Compound & Symmetry & Functional & Inverse range of the screening [Å⁻¹] \\
\hline
CaBe$_{2}$N$_{2}$ & I4/mcm & a fit to the RPA's screening (on r2SCAN's bands) & 1.38 \\
Y2O2Te & I4/mmm & a fit to the RPA's screening (on r2SCAN's bands) & 1.32 \\
Ge$_{2}$As$_{2}$Te$_{5}$ & P$\bar{3}$m1 & a fit to the RPA's screening (on r2SCAN's bands) & 1.20 \\
AgCdGaTe$_{3}$ & C222$_{1}$ & a fit to the RPA's screening (on r2SCAN's bands) & 1.15 \\
Ag$_{2}$CdSiTe$_{4}$ & I$\bar{4}$ & a fit to the RPA's screening (on r2SCAN's bands) & 1.15 \\
Mg$_{2}$HgSe$_{3}$ & Cmc2$_{1}$ & a fit to the RPA's screening (on r2SCAN's bands) & 1.14 \\
Ag$_{2}$CdSiTeSe$_{3}$ & Cm & a fit to the RPA's screening (on r2SCAN's bands) & 1.20 \\
HgBeSe$_{2}$ & P$\bar{4}$m2 & a fit to the RPA's screening (on r2SCAN's bands) & 1.23 \\
Zn$_{2}$AlO$_{2}$N & Cmc2$_{1}$ & a fit to the RPA's screening (on r2SCAN's bands) & 1.41 \\
SrGeO$_{3}$ & Pm$\bar{3}$m & a fit to the RPA's screening (on r2SCAN's bands) & 1.50 \\
monoclinic InNbO$_{4}$ & - & a fit to the RPA's screening (on r2SCAN's bands) & 1.44 \\
SrZn2Te3 & Cc & a fit to the RPA's screening (on r2SCAN's bands) & 1.15 \\
YZn$_{3}$P$_{3}$ & P6$_{3}$/mmc & a fit to the RPA's screening (on r2SCAN's bands) & 1.27 \\
AlF$_{3}$ & Cmcm & a fit to the RPA's screening (on r2SCAN's bands) & 1.46 \\
Mg$_{2}$Sn$_{2}$Sb$_{3}$P & C2 & a fit to the RPA's screening (on r2SCAN's bands) & 1.10 \\
Cu2ZnIn2S5 & C2221 & a fit to the RPA's screening (on r2SCAN's bands) & 1.25 \\
Na$_{3}$La$_{9}$O$_{3}$(BO$_{3}$)$_{8}$ & P$\bar{6}$2m & a fit to the RPA's screening (on r2SCAN's bands) & 1.39 \\
ZnBeTe$_{2}$ & I$\bar{4}$2d & a fit to the RPA's screening (on r2SCAN's bands) & 1.19 \\
tetragonal perovskite SrHfO$_{3}$ & - & a fit to the RPA's screening (on r2SCAN's bands) & 1.44 \\
HgIn$_{2}$S$_{4}$ thiospinel & - & a fit to the RPA's screening (on r2SCAN's bands) & 1.25 \\
Na$_{2}$ZnSe$_{2}$ & Ibam & a fit to the RPA's screening (on r2SCAN's bands) & 1.13 \\
Be$_{2}$Ge$_{2}$As$_{3}$P & C2 & a fit to the RPA's screening (on r2SCAN's bands) & 1.24 \\
CdSiN2 & Pna21 & a fit to the RPA's screening (on r2SCAN's bands) & 1.43 \\
NaSbSe$_{2}$ & R$\bar{3}$m & a fit to the RPA's screening (on r2SCAN's bands) & 1.15 \\
Zn$_{3}$Mo$_{2}$O$_{9}$ & P2$_{1}$/m & a fit to the RPA's screening (on r2SCAN's bands) & 1.32 \\
CsSbSe$_{2}$ & P2$_{1}$/c & a fit to the RPA's screening (on r2SCAN's bands) & 1.13 \\
Sr2Zn2As3 & C2/m & a fit to the RPA's screening (on r2SCAN's bands) & 1.21 \\
Bi6MoO12 & R-3 & a fit to the RPA's screening (on r2SCAN's bands) & 1.30 \\
BiSbS3 & Pnma & a fit to the RPA's screening (on r2SCAN's bands) & 1.23 \\
Ba$_{2}$La$_{2}$Se$_{5}$ & Cmce & a fit to the RPA's screening (on r2SCAN's bands) & 1.23 \\
Y$_{2}$ZnS$_{4}$ & Pnma & a fit to the RPA's screening (on r2SCAN's bands) & 1.25 \\
In2TeSe2 & I41md & a fit to the RPA's screening (on r2SCAN's bands) & 1.13 \\